Computed values

formula	space group	system	method	remark	result
indium sulfide In$_{2}$S$_{3}$	R-3c, No. 167	(01-12) surface, S-terminated, with In beneath	DFT-r2SCAN	-	directionally averaged tensile surface stress 0.5 N/m
pseudowollastonite (CaO$_{3}$Si)	C2/c, No. 15	native Ca interstitial	r2SCAN with HSE06 band edges	further charges may be stable	no. of unpaired e⁻ (charge +2) 0.00; no. of unpaired e⁻ (charge +1) 1
InSiO3	P-31m	(10-10) surface, ending in 2 O over Si	DFT-r2SCAN	-	depth of empty surface states below the conduction band minimum 0.43 eV; directionally averaged tensile surface stress 1.7 N/m
lanthanum zinc palladium oxide La$_{2}$ZnPdO$_{6}$	P2$_{1}$/c, No. 14	La vacancy, at the chemical potentials of the host's decomposition phases	r2SCAN with HSE06 band edges	-	E$_{form}$ at the VBM (q = -3) 8.81 eV